First-principles data

| Formula | Case | Functional | Remark | Segregation energy from the film's middle (negative if favorable) [eV per Sr] |
|---|---|---|---|---|
| m-ZrO<sub>2</sub> (-111) slab in vacuum (P21/c, 6 cation layers) | Sr-doped in the first subsurface cation layer, 1 Sr on Zr sites and 1 oxygen vacancy per 44 Å², unpassivated | PBEsol on r2SCAN+rVV10 geometries | the same calculation in r2SCAN+rVV10 missed its lab check | -0.410 |